Computed values

HSE06-D3(BJ)//r2SCAN+rVV10 predicts that the reaction O-Hf(C5H5)(NMe2)2* + NH3 → O-Hf(NH2)(NMe2)2* + CpH (co-reactant's ligand exchange; following O-H* + HfCp(NMe2)3 → O-Hf(C5H5)(NMe2)2* + HNMe2; the grafted Hf is bonded to one O of the surface) on α-cristobalite SiO2(101) with 4.9 single silanols per nm² (1.63 nm² cell) (remark: not checked against measurements) has a binding energy before reaction (negative if bound) of -0.73 eV, an overall reaction energy, from separated reactants to separated products of 0.98 eV, a reaction energy at the most stable site found, from separated reactants to separated products of 0.77 eV, a reaction energy ΔE, separated reactants → adsorbed products (before desorption) of 0.42 eV and an energy required to desorb the gaseous product of 0.56 eV.
scalar-relativistic LDA predicts that an isolated pair of neutral B and Os atoms (lowest electronic state found, head-on collision, by centre-of-mass energy) (remark: not checked against measurements; lacks spin-orbit coupling, which matters here) has a classical turning point at 1 eV of 1.310 Å, a classical turning point at 3 eV of 1.270 Å, a classical turning point at 10 eV of 1.174 Å, a classical turning point at 30 eV of 1.026 Å, a classical turning point at 100 eV of 0.812 Å and a classical turning point at 300 eV of 0.614 Å.
RPBE//rev-vdW-DF2 predicts that the reaction Co(tmeda)* → Co* + tmeda* on Si-terminated CoSi2(111) precovered with 16.1 Si per nm² (1.12 nm² cell, tmeda: tetramethylethylenediamine) (remark: the top lies below the separated reactants or products) has a forward barrier E_a,fwd, referenced to the adsorbed reactant of 0.47 eV, a reverse reaction barrier with respect to separately adsorbed products of -0.41 eV and a transition-state destabilization relative to the clean surface, both energies referenced to the gas (positive = less stable) of 0.73 eV.
transition-state theory with Eckart tunneling on PW6B95-D3(BJ)//ωB97X-D3(BJ) predicts that the bimolecular gas-phase addition [Nb((CH3)3CN)(N(CH3)2)3] + NH3 → [Nb((CH3)3CNH)(N(CH3)2)3(NH2)] (remark: not checked against measurements; may be far slower at low pressure) has a log10 of the high-pressure-limit rate constant (cm³ molecule⁻¹ s⁻¹) at 100 °C of -24.5, a log10 of the high-pressure-limit rate constant (cm³ molecule⁻¹ s⁻¹) at 200 °C of -22.3, a log10 of the high-pressure-limit rate constant (cm³ molecule⁻¹ s⁻¹) at 300 °C of -20.7 and a log10 of the high-pressure-limit rate constant (cm³ molecule⁻¹ s⁻¹) at 400 °C of -19.6.
LDA on r2SCAN+rVV10 geometries gives tetragonal-phase (P4mm) PbTiO3(001) with RuO2-terminated SrRuO3(001) top and bottom contacts shorted together (17 cation planes thick, ending in PbO, cubic perovskite SrRuO3 strained to fit the film, abrupt single-domain model, with Ba in place of all the outermost cations at its top interface, polarized toward the top interface) (remark: not checked against measurements; carriers spilled into the film in r2SCAN+rVV10, so barriers and fields reflect a pinned band edge, not the interface) an out-of-plane E-field in the film (negative if depolarizing) of -3.5 MV/cm.
ωB97M-V//PBE0-D3(BJ) gives the gas-phase reaction Ta(NEtMe)5 + H2O → Ta(NEtMe)4(OH) + HNEtMe (remark: not checked against measurements) a molar enthalpy of reaction, Δ_rH_m, at 298 K of -49.2 kJ/mol, a reaction Gibbs energy, Δ_rG, at T = 298 K and p = 1 bar of -68 kJ/mol, a reaction Gibbs energy, Δ_rG, at T = 500 K and p = 1 bar of -79 kJ/mol and a reaction Gibbs energy, Δ_rG, at T = 700 K and p = 1 bar of -90 kJ/mol.
r2SCAN + Boltzmann transport with a constant mean free path predicts that Ti4P3 in I-43d (r2SCAN structure) (remark: this method missed its lab check) has a Hall carrier density at 295 K from the absolute value of the average Hall coefficient of 1.79 ×10²² cm⁻³ and a Hall mobility at 295 K normalized to a 1 nm mean free path of 2.14 cm²/(V s).
PBEsol gives polar o-Hf0.5Zr0.5O2 with 6.25% of the cations replaced by Sc and 1.56% of the O sites left vacant as compensation (clamped to the polar phase's (001) plane at +1% biaxial strain, in its own lowest orientation, one quasi-random Hf15Zr15Sc2O63 cell) (remark: not checked against measurements) a calculated VBM–CBM gap (counting any defect levels) of 3.5 eV.
PBEsol ΔSCF on HSE06 geometries predicts that an Al atom (bonded to 5 O at 1.82 to 1.94 Å; 5.6 Å into the amorphous Al2O3 from the interface) in a stack of amorphous Al2O3 layer on a bixbyite-structured In2O3(001) substrate (remark: atoms' shifts narrowly missed their lab check; one small model of the interface; the frozen core made Al's shifts 12% off in test molecules) has an Al 2p chemical shift from the average binding energy in the bulk-like region of the amorphous Al2O3 of 0.13 eV, an initial-state Al 2p core-level shift with respect to the average line position inside the a-Al2O3 of 0.09 eV and an Al 2p final-state shift vs. the mean BE inside the a-Al2O3 layer of 0.04 eV.
RPBE-D3//r2SCAN+rVV10 gives AlCl3 on a free-standing MoS2 monolayer (coverage 0.72 per nm², intact) (remark: not checked against measurements) an adsorption energy referenced to half a gas-phase Al2Cl6 molecule of -0.24 eV.
RPBE//rev-vdW-DF2 gives the Ta(NH3)I2*-to-Ta(NH2)(HI)I* step on an ε-TaN(10-11) slab terminated by N atoms (remark: this method puts whole depositions too far uphill) a reaction energy E_rxn, non-interacting separate adsorbates of 1.36 eV.
HSE06 on r2SCAN geometries gives an In atom (bonded to 5 O at 2.10 to 2.14 Å) in low-density non-crystalline InGaZnO4 (mass density 4.75 g/cm³) (defect-free, quenched sample 2) (remark: such values missed their lab check, which had only other elements; a learned potential made the glass) a C_Q (e²qQ/h) of ¹¹⁵In of 182 MHz.